[DFT (r2SCAN)] T′-phase neodymium copper oxide: bulk elastic modulus = 150 GPa
[r2SCAN+U] orthorhombic TiVO4 (Amm2, No. 38): enthalpy of formation = -2.9 eV/atom